- orthorhombic molybdenum hemicarbide: DFT-PBE (remark: doubtful: it includes the strain energy of another functional's geometry) E$_f$ -0.19 eV/atom; vs measured: formation enthalpy = -52.3 kJ/mol (orthorhombic, 298 K)
- Pt2Al3 [P-3m1], neutral Pt interstitial, 30-atom cell, Al-rich: DFT-r2SCAN energy of formation 2.58 eV
- In$_2$CS [R3m, rhombohedral]: DFT-PBE calculated energy gap 0.00 eV
- CaSi, (001) film, about 10 Å thick, with Ba for the outermost Ca: DFT-PBEsol (remark: doubtful) density of electronic states g(E) within roughly 0.2 eV on either side of the Fermi level 0.341 states/eV per atom
- (001)-oriented IrNa$_4$O$_4$ surface [I4/m, tetragonal], 4.8 Å thick: DFT-PBE specific surface energy 0.41 J m-2
- (10$\bar{1}$0)-oriented C14 Al$_2$Hf surface, 13.6 Å thick: DFT-PBEsol (remark: doubtful: it includes the strain energy of another functional's geometry) specific surface energy 1.86 J m-2
- Ru₂HfSrSi₂ [P4mm], point defect Ru_Hf×, 24-site supercell, all Δμ = 0 relative to the elemental phases: revPBE (remark: doubtful: it includes the strain energy of another functional's geometry) energy of formation 1.99 eV
- (010)-oriented MnP-type platinum monosilicide surface, 5.4 Å thick: DFT-PBE work function 4.79 eV; vs measured: PtSi (Pnma): work function = 4.97 eV